Simulation summary

| Crystal | Case | Functional | Length of the new Al-N bond in the product [Å] | Length of the new H-N bond in the product [Å] |
|---|---|---|---|---|
| β-Si₃N₄(0001) with NH₂ at 6.0 × 10¹⁴ cm⁻² and NH at 6.0 × 10¹⁴ cm⁻² | reaction N-AlMe(OiPr)* + N2H4 → N-Al(OiPr)(NHNH2)* + CH4 (co-reactant's ligand exchange; following N-H* + AlMe2(OiPr) → N-AlMe(OiPr)* + CH4; the grafted Al is bonded to one N and two NH2 of the surface), calculated in a cell of 1.50 square nanometers | r2SCAN+rVV10 | 1.87 | 1.02 |